Computed values

At the LDA level, WAs2 (P6222) shows an E_form of 0.31 eV/atom.
Experimentally, unstrained Li3Bi (Fm-3m) has a band gap of 0.7 eV (thermal gap). At the PBE0 level, hexagonal Li3Bi (trilithium bismuthide) (P63/mmc) (-0.8% uniaxial strain along [0001]) shows a calculated energy band gap of 1.54 eV.
According to r2SCAN, Ti2CN (R-3m) (+1% biaxial strain in the (0001) plane) has an out-of-plane strain ε_⊥ for the (0001) orientation of -0.512 %.
At the PBE level, a 2D slab of MoZrTaS6 (on the lattice of MoZrTaSe6) shows a magnetic moment of 0.28 Bohr magnetons per atom.
At the PBEsol level, orthorhombic Pt2NiGe2 (Amm2) (at 2.5 GPa) shows a V/N of 14.9 A^3/atom.
According to PBE, cubic double perovskite strontium gallium tantalate (+1% biaxial strain in the (110) plane) has a strain-induced change in total energy of 2.489 meV/atom and a mean in-plane stress σ_∥ (positive = tensile) of 3.090 GPa.
According to PBE, a 2D slab of ZrSnS4 (-0.5% biaxial strain in its plane) has a strain-induced change in total energy of 0.534 meV/atom and an average in-plane stress σ_2D (+ tensile, − compressive) of -0.409 N/m.
At the r2SCAN+SOC level, TiMoTe4 (P-6m2) (+3% shear strain between [11-20] and [0001]) shows a DOS within ~0.2 eV of E_F of 0.239 states/eV per atom.